Simulation summary

hybrid DFT (HSE06) run on ZnCdLa₂As₂O₂ (P-4m2), neutral F in an interstitial position, 32-atom supercell, referenced to the pure elements (remark: doubtful: it includes the strain energy of another functional's geometry) finished: formation energy = -2.1 eV
PET-OMat-S (machine-learned potential) run on Mo₃TiZr₂N₆ (P312), neutral Zr antisite on the Mo site (site 1 of 3), 36-atom supercell, referenced to the pure elements finished: formation energy = -2.0 eV
DFT-PBEsol run on Pd₄La₃ (R-3), neutral Pd monovacancy (site 1 of 3), Pd-rich environment, 28 atoms per supercell finished: formation energy = 1.3 eV
r²SCAN+rVV10 run on K3CuC4N4 (R3c), neutral Li interstitial, 24-atom cell, from the pure elements finished: formation energy = 0.9 eV
PET-MAD-S 1.6 (machine-learned potential) run on BiPdSe (P3m1), neutral N in an interstitial position, 27-atom supercell, referenced to the pure elements finished: formation energy = 2.0 eV
GAM run on Mo3ReS6Te2 (Pmm2), neutral Te interstitial, 24-atom cell, from the pure elements (remark: doubtful: it includes the strain energy of another functional's geometry) finished: formation energy = 3.5 eV
r²SCAN+SOC run on Zn₄Sc₃La (P4/mmm), neutral native La interstitial, 32-atom supercell, referenced to the pure elements (remark: doubtful: it includes the strain energy of another functional's geometry) finished: formation energy = 3.3 eV
r²SCAN+D4 run on BiIn₂Ag₉ (P4/mmm), neutral Ag monovacancy (site 1 of 4), 24-atom supercell, referenced to the pure elements finished: formation energy = 0.5 eV
DFT (r2SCAN) run on HgCdSeTe (P3m1), neutral Hg antisite on the Te site (next to 3 Cd and 1 Hg), 32-atom supercell, referenced to the pure elements finished: formation energy = 2.2 eV
EAM (force field) run on Al (P31m), neutral single vacancy (site 1 of 4), 54-atom supercell, referenced to the pure elements finished: formation energy = 0.7 eV
MACE-MPA-0 (machine-learned potential) run on InNiZrLi (F-43m), neutral In monovacancy, 32-atom supercell, referenced to the pure elements finished: formation energy = 3.5 eV
DFT-PBEsol run on Fr3TeSe (P-6), neutral Se vacancy, 30-atom cell, from the pure elements finished: formation energy = 0.9 eV